DFT results

Mg5Ag2 (Ibam) by r²SCAN -> real permittivity ε′ at 633 nm -25, Im(ε) at 633 nm 14
copper scandium telluride (Cu2ScTe3) (C2/m, #12) by r²SCAN+rVV10 -> real permittivity ε′ at 633 nm 7.8, Im(ε) at 633 nm 7.0
Mg5Ga6 intermetallic (Cmmm, #65) by r²SCAN -> real permittivity ε′ at 633 nm 10, Im(ε) at 633 nm 31
Sc2NiPd intermetallic (Fm-3m, #225) by r²SCAN -> real permittivity ε′ at 633 nm -3.0, Im(ε) at 633 nm 8.1